Simulation summary

AlF2Na5O8P2 (space group P-3) was studied in r²SCAN, where its shortest P–O distance equals 1.52 Å, its shortest Al–F distance equals 1.83 Å, its shortest Na–O distance equals 2.28 Å and its shortest Na–F distance equals 2.32 Å.
AlB2CrFe (space group Amm2) was studied in r²SCAN, where its B–B nearest-neighbor distance equals 1.74 Å, its shortest Cr–B distance equals 2.14 Å, its shortest Fe–B distance equals 2.15 Å and its shortest Al–B distance equals 2.24 Å.